DFT results

amorphous 4:1:1 indium-gallium-zinc oxide, In atom (bonded to 6 O at 2.08 to 2.45 Å), defect-free, melt-quenched sample 7; r²SCAN with semicore states (remark: such values missed their lab check, which had only other elements; a learned potential made the glass); ¹¹⁵In NQCC (C_Q) -234 MHz
amorphous 3:1:1 indium-gallium-zinc oxide, In atom (bonded to 5 O; 2.57 Å from the defect) at interstitial H (charge -1; as a hydroxyl; nearest metals Ga at 2.5 Å, In at 2.6 Å, In at 2.7 Å, Zn at 2.8 Å and In at 2.8 Å); HSE06 on r²SCAN geometries (remark: such values missed their lab check, which had only other elements; a learned potential made the glass; it may ionize in a larger cell; metals trap two of the electrons, and in HSE06 such forms are almost never as stable as charge +1); ¹¹⁵In NQCC (C_Q) 284 MHz